First-principles data

MoN (molybdenum mononitride) [P63/mmc, hexagonal] by LDA => lattice constant a 2.817 Å, lattice constant c 11.23 Å
VSiC2 [R3m] by GGA-PBEsol => lattice constant a 3.089 Å, lattice constant c 15.78 Å, density 3.937 g/cm³, mean distance to the nearest neighbour 1.904 Å, shortest distance between two atoms 1.874 Å
LaRu3Si2 [P6/mmm, hexagonal], Ga_Si defect, x_Ga = 8.33% by GGA-PBE => lattice constant a 5.718 Å, lattice constant c 3.584 Å, mean distance from the doped site to its 6 nearest neighbours 2.563 Å, change in volume per atom 0.291 %
Al3V3C4O4 [Pm, monoclinic], F_O defect (next to 3 V), x_F = 25% by GGA-PBE => lattice constant a 7.523 Å, lattice constant b 3.284 Å, lattice constant c 7.961 Å, mean distance from the doped site to its 3 nearest neighbours 2.059 Å, change in volume per atom 1.113 %
InAlS3 [R3c, rhombohedral], Pb_In defect, site fraction 1/6 by GGA-PBEsol => lattice constant a 6.331 Å, lattice constant c 16.83 Å, mean distance from the doped site to its 6 nearest neighbours 2.765 Å, change in volume per atom 1.156 %
alpha-trigermanium tetranitride by GGA-PBEsol => lattice constant a 8.224 Å, lattice constant c 5.947 Å [experiment: a = 8.196, c = 5.93 Å (α)]
TlSbO2 [P4mm, tetragonal], Pb_Sb defect, at a (001) biaxial strain of -2.25% (ordered structure's axes), site fraction 1/8 by rev-vdW-DF2 => lattice constant a 3.715 Å, mean distance from the doped site to its 4 nearest neighbours 2.327 Å
W3ReS6Se2 [Cm, monoclinic] by PBE+D3(BJ) => lattice constant a 12.44 Å, lattice constant b 3.166 Å, lattice constant c 10.95 Å, density 8.468 g/cm³, mean distance to the nearest neighbour 2.424 Å, β of the conventional cell 98.32 °
TaWS4 [P-6m2], Sb substituting for S (next to 3 W), 1 in 16 by PBE+D3(BJ) => lattice constant a 3.241 Å, lattice constant c 12.07 Å, mean distance from the doped site to its 3 nearest neighbours 2.779 Å, change in volume per atom 1.183 %
Zr2Sn2S7Se [P3m1, trigonal] by PBE+D3(BJ) => lattice constant a 3.660 Å, lattice constant c 23.34 Å
In3Al2As4Sb [R3m, rhombohedral] by GGA-PBE => lattice constant a 4.303 Å, lattice constant c 53.06 Å, density 4.800 g/cm³, mean distance to the nearest neighbour 2.602 Å, shortest distance between two atoms 2.476 Å
ordered Ga0.2Al0.8Sb [Cm, monoclinic], Hg_Al defect (site 1 of 2), site fraction 1/12 by GGA-PBEsol => lattice constant a 7.540 Å, lattice constant b 21.85 Å, lattice constant c 4.354 Å, mean distance from the doped site to its 4 nearest neighbours 2.753 Å, change in volume per atom 0.697 %
tetragonal scheelite bismuth vanadium tetraoxide, In_Bi defect, site fraction 1/4 by r²SCAN => lattice constant a 5.065 Å, lattice constant c 11.45 Å, mean distance from the doped site to its 8 nearest neighbours 2.338 Å, change in volume per atom -3.618 %
YSc3AlN5 [Cm], Mn substituting for Sc (site 3 of 3), 1 in 9 by r²SCAN => lattice constant a 10.52 Å, lattice constant b 3.170 Å, lattice constant c 7.804 Å, mean distance from the doped site to its 6 nearest neighbours 2.213 Å, change in volume per atom -0.777 %
Ni2SiO4 (dinickel orthosilicate) [Fd-3m, cubic], Sb_Ni defect, site fraction 1/8 by GGA-PBE => lattice constant a 8.277 Å, mean distance from the doped site to its 6 nearest neighbours 2.263 Å, change in volume per atom 5.760 %
NaCu2 [Fd-3m, cubic], Li_Cu defect, site fraction 1/16 by r²SCAN => lattice constant a 7.193 Å, mean distance from the doped site to its 6 nearest neighbours 2.623 Å, change in volume per atom 1.725 %
TiMoS2Te2 [P-6m2, hexagonal], Bi_Mo defect, x_Bi = 25% by rev-vdW-DF2 => lattice constant a 3.499 Å, lattice constant c 13.02 Å, mean distance from the doped site to its 6 nearest neighbours 2.723 Å, change in volume per atom 7.129 %
TaPt3S2Se6 [Pm, monoclinic], N_S defect (next to 2 Pt and 1 Ta), site fraction 1/6 by PBE+D3(BJ) => lattice constant a 8.249 Å, lattice constant b 3.604 Å, lattice constant c 8.209 Å, mean distance from the doped site to its 3 nearest neighbours 2.080 Å, change in volume per atom -0.674 %
Pt3Pd2Ni3Si4 [Pm, monoclinic], As_Si defect (next to 2 Ni, 1 Pd and 4 Pt), site fraction 1/8 by GGA-PBE => lattice constant a 6.485 Å, lattice constant b 3.524 Å, lattice constant c 7.230 Å, mean distance from the doped site to its 7 nearest neighbours 2.498 Å, change in volume per atom 1.680 %
Pt2S2SeTe [P3m1, trigonal], Cl_Se defect, site fraction 1/4 by rev-vdW-DF2 => lattice constant a 3.774 Å, lattice constant c 9.747 Å, mean distance from the doped site to its 3 nearest neighbours 2.567 Å, change in volume per atom 0.129 %
MnCoSb4 [P2/m, monoclinic] by GGA-PBE => lattice constant a 5.735 Å, lattice constant b 3.395 Å, lattice constant c 6.564 Å
ZrTi2N3 [P-3m1, trigonal], Fe_Ti defect, site fraction 1/8 by GGA-PBE => lattice constant a 3.102 Å, lattice constant c 7.536 Å, mean distance from the doped site to its 6 nearest neighbours 2.204 Å, change in volume per atom 0.127 %
ordered Rb0.5Na0.5H [P4/mmm, tetragonal] by r²SCAN => lattice constant a 3.927 Å, lattice constant c 5.563 Å
1T-platinum ditelluride by PBE+D3(BJ) => lattice constant a 4.050 Å, lattice constant c 5.099 Å, density 10.32 g/cm³, mean distance to the nearest neighbour 2.705 Å, mean distance from Te to its 3 nearest neighbours 2.705 Å [experiment: a = 4.026, c = 5.221 Å (Cd(OH)2 type, 293 K, X-ray powder diffraction), density = 10.16 g/cm³ (moncheite)]
Ta2AgAl5 [P4/mmm, tetragonal], Ga_Al defect (next to 2 Ag, 6 Al and 4 Ta), site fraction 1/20 by GGA-PBEsol => lattice constant a 3.880 Å, lattice constant c 8.575 Å, change in volume per atom -0.063 %
Ti2HfCN2 [P3m1], V substituting for Ti (next to 3 C and 3 N), 12.5% V by r²SCAN => lattice constant a 3.099 Å, lattice constant c 7.502 Å, mean distance from the doped site to its 6 nearest neighbours 2.162 Å, change in volume per atom -0.820 %
L12 LaTl3 [Pm-3m, cubic], Hg_Tl defect, site fraction 1/24 by GGA-PBEsol => lattice constant a 4.786 Å, mean distance from the doped site to its 12 nearest neighbours 3.363 Å, change in volume per atom -0.278 %
TiCrO4 [Cmmm, orthorhombic] by GGA-PBEsol => lattice constant a 6.375 Å, lattice constant b 6.404 Å, lattice constant c 2.904 Å, density 4.591 g/cm³, mean distance to the nearest neighbour 1.906 Å, shortest distance between two atoms 1.892 Å
Na2AgIn3S6 [C2/m, monoclinic], As_S defect (site 2 of 2), site fraction 1/18 by GGA-PBEsol => lattice constant a 6.573 Å, lattice constant b 11.38 Å, lattice constant c 6.860 Å, mean distance from the doped site to its 6 nearest neighbours 2.771 Å, change in volume per atom 0.851 %
CdZn3O4 [P3m1], Al substituting for Zn (site 2 of 3), 8.33% Al by LDA => lattice constant a 3.239 Å, lattice constant c 10.87 Å, mean distance from the doped site to its 4 nearest neighbours 1.801 Å, change in volume per atom -0.329 %
NbMn [Cmmm, orthorhombic] by GGA-PBEsol => lattice constant a 3.105 Å, lattice constant b 4.444 Å, lattice constant c 4.067 Å, density 8.750 g/cm³, mean distance to the nearest neighbour 2.558 Å, shortest distance between two atoms 2.558 Å
CrN [I4/mmm] by GGA-PBEsol => lattice constant a 2.884 Å, lattice constant c 4.063 Å